First-principles data

Within harmonic transition-state theory on RPBE//rev-vdW-DF2, the step MoF6* + B* → MoF5* + BF* on Mo(321) with a preadsorbed B coverage of 16.2 nm⁻² (1.11 nm² surface supercell) (remark: the search may have missed a lower arrangement of the layer; may be too fast, as any rise to the separated fragments isn't counted) is found to have a log10 of the forward rate constant in s⁻¹ at 200 °C, per site at unit coverages of 1.3, a log10 of the forward rate constant in s⁻¹ at 300 °C, per site at unit coverages of 3.5 and a log10 of the forward rate constant in s⁻¹ at 400 °C, per site at unit coverages of 5.0.

Within optB88-vdW//rev-vdW-DF2, adsorbed layer of Cl atoms on Al-terminated Ni2Al3(10-11) (1.21 nm² surface supercell) (remark: not checked against measurements; the surface itself rearranges; at best metastable in rev-vdW-DF2; may be far too high, as forms that rebuild the surface were set aside) is found to have an average formation energy per adsorbate at a coverage of 12.4 nm⁻², relative to gas-phase Cl2 of -1.99 eV.

A Ga atom (neighbours O at 1.82, 1.93 and 1.95 Å; nearest metal Ga at 2.87 Å; 1.9 Å from the defect) with the most spin in its sphere at an O vacancy holding one H (charge 0; as H on metal; the missing O was bonded to 1 Ga and 3 Zn; nearest metals Zn at 1.8 Å, Zn at 1.9 Å, Ga at 1.9 Å, Ga at 2.9 Å and Zn at 3.0 Å) in amorphous oxide of Ga and Zn in the atomic ratio 1:1 was studied in HSE06 on r²SCAN geometries (remark: not checked against measurements; a learned potential made the glass; it may ionize in a larger cell; this method's Ga and In couplings were 30 to 70% too small in two measured radicals; the isotropic part lacks core polarization; this form is never the stable one in HSE06), where its isotropic ⁶⁹Ga hyperfine interaction A_iso equals 3901 MHz, its gallium-69 principal hyperfine value of least magnitude equals 3830 MHz, its intermediate-magnitude principal component of the gallium-69 hyperfine interaction equals 3831 MHz and its largest-magnitude principal value of the ⁶⁹Ga hyperfine tensor equals 4043 MHz.

A pair made of Sc incorporated on the Ga sublattice and B incorporated on the Ga sublattice in wurtzite gallium mononitride (q = +1, S = 1/2, approximate Cs symmetry) was studied in r²SCAN on HSE06 geometries, where its total spin population on the B atoms equals 0.00 electrons, its total spin population on the Ga atoms equals -0.02 electrons, its total spin population on the N atoms equals 1.02 electrons and its total spin population on the Sc atoms equals 0.00 electrons.

Within r2SCAN, N interstitial at the Lomer dislocation in C (carbon) (space group No. 227) (Burgers vector 1/2⟨110⟩, line along ⟨110⟩, glide plane (001), core structure: 5/7 ring, one defect per 10.1 Å of line) (remark: not checked against measurements; the crystal between the cell's cores is strongly sheared) is found to have a 0/-1 charge-state transition energy at the dislocation core, referenced to the bulk valence band edge of 1.60 eV, a bulk defect level (+1/0) above Ev of 0.21 eV and a bulk defect level (0/-1) above Ev of 3.47 eV.

Within HSE06 on r²SCAN+rVV10 geometries, (Na, Ta) co-substituted perovskite BaTiO3 (2 Na on Ba sites and 2 Ta on Ti sites per 8 formula units) (disorder modeled by one quasirandom supercell at zero stress) (remark: not checked against measurements) is found to have an excess energy over a mechanical mixture of 0.75 perovskite BaTiO3 and 0.25 perovskite NaTaO3 of 67.7 meV per formula unit.

Within HSE06, a pair made of an O-site vacancy and Ca incorporated on the Hf sublattice in m-hafnium(IV) oxide (charge +1, spin 1/2, on the O site with 3 Hf at a mean 2.08 Å, about C1 symmetry, nucleus: Hf with 7 O at 2.04 to 2.23 Å, 2.23 Å from the atom with the most spin) (remark: this charge is never the stable one) is found to have a net spin within the atom's Voronoi cell of -0.013 electrons, a s-orbital spin population in the atom's PAW sphere of -0.001 electrons, a p-orbital spin population in the atom's PAW sphere of -0.001 electrons and a d contribution to the site's PAW-sphere spin magnetisation of -0.012 electrons.

Within RPBE on r²SCAN geometries, one impact of a neutral 15 eV Ar atom on Si(100)-(2×1), with one F on each dimer atom (incident along the normal, aimed at a point 0.1 Å from the middle of the widest gap between the top atoms, on a line that passes 1.89 Å from Si 1.2 Å below the top and 0.15 Å from Si 2.5 Å below the top, slab at 0 K, at the moment of the greatest force on the projectile) (remark: not checked against measurements; one trajectory, not a mean) is found to have a potential energy change ΔE_pot from the resting slab and far-off projectile of 9.38 eV.

the reaction HfCp(NH)* → Hf(Cp)* + NH* on Hf/N-terminated HfN(100) was studied in rev-vdW-DF2, where its r(Hf···N) of the scissile bond in the transition structure equals 3.17 angstrom, its abs(ν_imag) at the TS, rigid slab equals 122 1/cm, its net adsorbate charge at the transition state from Bader analysis equals -0.65 e and its zero-point energy correction to the forward activation energy equals 0.00 eV.

Within HSE06 on r²SCAN+rVV10 geometries, a free-standing (011) film of 8 cation layers cut from polar orthorhombic (Pca21) ZrO2 (polar axis c, with 1 × (3 O replaced by 2 N) on each face per 38 Å² cell) (remark: not checked against measurements) is found to have an E_vac(P+ face) − E_vac(P− face) of -0.63 eV.

Within LAK on r²SCAN geometries, a Ga atom (bonded to 4 O; to 5 O without the defect; 3.47 Å from the defect) at two interstitial H from a split H2 (charge 0; as one H on metal and a hydroxyl; the metals nearest to either H are Ga at 1.6 Å, Ga at 2.4 Å, Ga at 2.5 Å, Zn at 2.8 Å and Ga at 3.0 Å) in amorphous oxide of Ga and Zn in the atomic ratio 5:1 (remark: such values missed their lab check; a learned potential made the glass) is found to have a gallium-71 quadrupolar coupling C_Q of 16.5 MHz.

Ge on Al's site next to Hf on Al's site in alpha-Al2O3 (space group R-3c) (in its lowest form at each charge) was studied in HSE06 (remark: the supercell may bias an open shell's anisotropy; not checked against measurements), where its Fermi level above EV at which the stable charge state changes between 0 and -1, for a hydrostatic volume change of -1.5% equals 6.882 eV, its Fermi level above EV at which the stable charge state changes between 0 and -1, for a hydrostatic volume change of +1.5% equals 6.707 eV, its defect level E(0/-1) − Ev, (001) biaxial strain of +2% equals 6.174 eV, its defect level E(0/-1) − Ev, uniaxially stressed along [100] to -1% strain equals 6.862 eV and its defect level E(0/-1) − Ev, uniaxially stressed along [100] to +1% strain equals 6.680 eV.